Simulation summary

When an O vacancy with added H and OH near the interface of SiO2 on the polar faces of 4H-SiC (0.7 Å into the amorphous SiO₂ from interface 2, the C face (0001̄) of 4H-SiC against SiO₂) is calculated with HISS (remark: one site in one model; shallow levels aren't counted; a lower structure may be missing; its depth differs with its charge), the stable charge across the gap of 4H-SiC is 0.00 e.